Computed values

With DFT (PBE), we obtain for NiZr2 [I4/mcm, #140] a DOS within ~0.2 eV of E_F of 1.025 states/eV per atom.